Calculated properties

According to r²SCAN, an O atom (bonded to 3 Ga; 3.27 Å from the defect) at an O vacancy holding one H (charge +1; as H on metal; the missing O was bonded to 1 In, 1 Ga and 1 Zn; nearest metals Ga at 2.1 Å, Zn at 2.1 Å, In at 2.7 Å, Ga at 2.7 Å and Zn at 3.1 Å) in amorphous mixed oxide of indium, gallium and zinc in the atomic proportions 1:4:1 (remark: not checked against measurements; a learned potential made the glass; without the cell's charged background, about 0.2 eV higher per unit of positive charge; with the core hole its sign may differ) has an O 1s binding energy shift in the initial-state approximation, relative to the O mean in the pristine film of 0.31 eV and an initial-state O 1s core-level binding energy shift relative to the same atom in the defect-free structure of 0.24 eV.

At the r²SCAN level, an O atom (bonded to 3 In; 3.37 Å from the defect) at interstitial H (charge +1; as a hydroxyl; nearest metals In at 2.6 Å, In at 2.7 Å, In at 2.8 Å, In at 2.9 Å and In at 3.1 Å) in amorphous In-Zn mixed oxide with a molar In-to-Zn ratio of 5:1 (remark: not checked against measurements; a learned potential made the glass; without the cell's charged background, about 0.2 eV higher per unit of positive charge; with the core hole its sign may differ) shows an O 1s binding energy shift in the initial-state approximation, relative to the O mean in the pristine film of -0.33 eV and an initial-state O 1s core-level binding energy shift relative to the same atom in the defect-free structure of 0.01 eV.

At the r²SCAN level, an O atom (bonded to 1 In and 2 Zn; 2.95 Å from the defect) at interstitial H (charge -1; as H on metal; nearest metals Zn at 1.6 Å, In at 2.0 Å, Zn at 2.4 Å, Zn at 2.7 Å and Zn at 3.1 Å) in amorphous In-Zn mixed oxide with a molar In-to-Zn ratio of 1:1 (remark: not checked against measurements; a learned potential made the glass; usually not the lowest form at this charge; includes a lasting rearrangement of the glass; without the cell's charged background, about 0.2 eV higher per unit of positive charge; with the core hole its sign may differ) shows an O 1s binding energy shift in the initial-state approximation, relative to the O mean in the pristine film of -0.46 eV and an initial-state O 1s core-level binding energy shift relative to the same atom in the defect-free structure of 0.04 eV.

According to r²SCAN, an O vacancy holding one H (charge -1; with two electrons trapped on metals) in a-InGaZnO4 (low density, 4.75 g/cc) (remark: not checked against measurements; a learned potential made the glass; without the cell's charged background, about 0.2 eV higher per unit of positive charge; with the core hole its sign may differ; most sites may ionize in a larger cell; some sites aren't minima in HSE06; some sites include a lasting rearrangement of the glass; most sites are probably less stable than at charge +1) has an initial-state O 1s BE shift (avg. over O within 4 Å of the defect vs. same atoms without it, avg. of 26 sites) of -0.13 eV, an initial-state O 1s core-level shift (CLS) in binding energy, averaged over O within a 4 Å radius of the defect versus the same atoms in the pristine host, lowest among 26 defect sites of -0.39 eV and a maximum over 26 defect sites of the mean initial-state O 1s core-level binding-energy shift of O atoms within 4 Å of the defect, relative to the same atoms without the defect of 0.17 eV.

According to r²SCAN, an O atom (bonded to 3 Ga; 3.54 Å from the defect) at an O vacancy with one H 3.0 Å away (charge -1; as H on metal; the missing O was bonded to 3 Ga; the metals nearest to the vacant site are Ga at 1.5 Å, Ga at 1.8 Å, Ga at 2.3 Å, Ga at 3.2 Å and Ga at 3.5 Å) in amorphous-phase Ga2O3 (remark: not checked against measurements; a learned potential made the glass; metals trap two of the electrons; without the cell's charged background, about 0.2 eV higher per unit of positive charge; with the core hole its sign may differ) has an O 1s binding energy shift in the initial-state approximation, relative to the O mean in the pristine film of 0.24 eV and an initial-state O 1s core-level binding energy shift relative to the same atom in the defect-free structure of 0.23 eV.

At the r²SCAN level, an O atom (bonded to 4 In; 3.11 Å from the defect) at interstitial H (charge -1; as H on metal; nearest metals In at 1.8 Å, Ga at 2.5 Å, Ga at 2.8 Å, Ga at 2.9 Å and Ga at 3.0 Å) in amorphous In-Ga mixed oxide with a molar In-to-Ga ratio of 2:1 (remark: not checked against measurements; a learned potential made the glass; usually not the lowest form at this charge; includes a lasting rearrangement of the glass; without the cell's charged background, about 0.2 eV higher per unit of positive charge; with the core hole its sign may differ) shows an O 1s binding energy shift in the initial-state approximation, relative to the O mean in the pristine film of 0.09 eV and an initial-state O 1s core-level binding energy shift relative to the same atom in the defect-free structure of 0.20 eV.

At the r²SCAN level, an O atom (of a hydroxyl; neighbours Ga at 1.92 Å (which has 5 O), Zn at 2.04 Å (5 O); H at 0.963 Å; 0.96 Å from the defect) at interstitial H (charge -1; as a hydroxyl; nearest metals Zn at 2.5 Å, Ga at 2.5 Å, Ga at 2.5 Å, Ga at 2.6 Å and Ga at 2.8 Å) in amorphous Ga-Zn mixed oxide with a molar Ga-to-Zn ratio of 5:1 (remark: not checked against measurements; a learned potential made the glass; metals trap two of the electrons; includes a lasting rearrangement of the glass; without the cell's charged background, about 0.2 eV higher per unit of positive charge; with the core hole its sign may differ) shows an O 1s binding energy shift in the initial-state approximation, relative to the O mean in the pristine film of 0.26 eV and an initial-state O 1s core-level binding energy shift relative to the same atom in the defect-free structure of 0.46 eV.

According to r²SCAN, an O atom (bonded to 4 In; to 3 In without the defect; 3.18 Å from the defect) at an O vacancy (charge 0; the missing O was bonded to 2 In and 1 Ga; nearest metals Ga at 1.5 Å, In at 1.6 Å, In at 2.3 Å, In at 3.2 Å and In at 3.5 Å) in amorphous mixed oxide of indium, gallium and zinc in the atomic proportions 10:1:1 (remark: not checked against measurements; a learned potential made the glass; with the core hole its sign may differ) has an O 1s binding energy shift in the initial-state approximation, relative to the O mean in the pristine film of 0.26 eV and an initial-state O 1s core-level binding energy shift relative to the same atom in the defect-free structure of 0.42 eV.

At the r²SCAN level, an O atom (bonded to 1 In and 2 Zn; to 2 In and 2 Zn without the defect; 2.39 Å from the defect) at an O vacancy holding two H (charge +2; as one H on metal and a hydroxyl; the missing O was bonded to 4 In; nearest metals In at 2.2 Å, In at 2.2 Å, In at 2.5 Å, Zn at 3.0 Å and In at 3.1 Å) in amorphous In-Ga-Zn oxide (In:Ga:Zn = 2:1:3) (remark: not checked against measurements; a learned potential made the glass; includes a lasting rearrangement of the glass; without the cell's charged background, about 0.2 eV higher per unit of positive charge; with the core hole its sign may differ) shows an O 1s binding energy shift in the initial-state approximation, relative to the O mean in the pristine film of 0.07 eV and an initial-state O 1s core-level binding energy shift relative to the same atom in the defect-free structure of 0.13 eV.

At the r²SCAN level, an O atom (bonded to 4 Zn; 2.97 Å from the defect) at interstitial H (charge -1; as H on metal; nearest metals Zn at 1.7 Å, Zn at 1.8 Å, Zn at 1.9 Å, Zn at 2.6 Å and Zn at 3.3 Å) in amorphous Ga-Zn mixed oxide with a molar Ga-to-Zn ratio of 1:2 (remark: not checked against measurements; a learned potential made the glass; usually not the lowest form at this charge; without the cell's charged background, about 0.2 eV higher per unit of positive charge; with the core hole its sign may differ) shows an O 1s binding energy shift in the initial-state approximation, relative to the O mean in the pristine film of -0.13 eV and an initial-state O 1s core-level binding energy shift relative to the same atom in the defect-free structure of 0.23 eV.

At the r²SCAN level, an O atom (neighbours Zn at 1.94 Å (which has 4 O), In at 2.08 Å (6 O), In at 2.21 Å (6 O), In at 2.28 Å (6 O); 2.69 Å from the defect) at interstitial H (charge -1; as H on metal; nearest metals In at 1.8 Å, Zn at 2.0 Å, Ga at 2.7 Å, In at 2.8 Å and Zn at 2.9 Å) in amorphous mixed oxide of indium, gallium and zinc in the atomic proportions 3:1:2 (remark: not checked against measurements; a learned potential made the glass; usually not the lowest form at this charge; includes a lasting rearrangement of the glass; without the cell's charged background, about 0.2 eV higher per unit of positive charge; with the core hole its sign may differ) shows an O 1s binding energy shift in the initial-state approximation, relative to the O mean in the pristine film of -0.45 eV and an initial-state O 1s core-level binding energy shift relative to the same atom in the defect-free structure of -0.36 eV.

According to r²SCAN, an O atom (bonded to 2 In and 2 Ga; 3.62 Å from the defect) at interstitial H (charge -1; as a hydroxyl; nearest metals Ga at 2.4 Å, Ga at 2.4 Å, Ga at 2.5 Å, Ga at 2.7 Å and In at 2.9 Å) in amorphous In-Ga mixed oxide with a molar In-to-Ga ratio of 1:2 (remark: not checked against measurements; a learned potential made the glass; metals trap two of the electrons, and in HSE06 such forms are almost never as stable as charge +1; includes a lasting rearrangement of the glass; without the cell's charged background, about 0.2 eV higher per unit of positive charge; with the core hole its sign may differ) has an O 1s binding energy shift in the initial-state approximation, relative to the O mean in the pristine film of 0.23 eV and an initial-state O 1s core-level binding energy shift relative to the same atom in the defect-free structure of 0.10 eV.